DFT (LDA) gives the (110) Pb2SSe3Sn2 surface in P4mm (thickness t = 11.9 Å) (remark: doubtful: it includes the strain energy of another functional's geometry) a surface formation energy of 0.35 J/m2.

HISS gives a (11-20) film of Ag5Al (about 9 Å thick ({110} on the underlying cubic axes)) a density of electronic states g(E) within roughly 0.2 eV on either side of the Fermi level of 0.320 states/eV per atom.

PET-OMat-S (machine-learned potential) predicts that a neutral Sn-on-Si antisite (SnSi) (site 1 of 3) in Ge5Si3Sn4 in P3m1 (36-atom host supercell, chemical potentials taken from the elemental phases) has a defect formation enthalpy ΔHf of 0.15 eV.

DFT-PBEsol gives PdSe in P42/mmc a calculated band gap of 0.00 eV. In experiments on PdSe (P42/m), the band gap is 0.2 eV (thermal gap).

DFT-HSE06 predicts that the (110) HgSe surface in Pmn21 (thickness t = 7.8 Å) has an ionization potential of 5.90 eV. As measured, HgSe (F-43m) has an ionisation energy of 5.8 eV (photoelectric threshold).

DFT-PBEsol predicts that the (11-20) surface of V4InC2Sb in P-6m2 (4.6 Å film) has a work function φ of 4.25 eV.

r2SCAN+D3(BJ)-ATM predicts that a neutral Al vacancy (site 2 of 5) in InGaAl5P7 in R3m (42-atom cell) (remark: doubtful) has a total magnetization of the cell of 1 μB and a maximum local spin moment of 0.111 μB.

DFT-HSE06 gives Pt5Ta in Cmmm (remark: doubtful: it includes the strain energy of another functional's geometry) an enthalpy of formation of -0.66 eV per atom.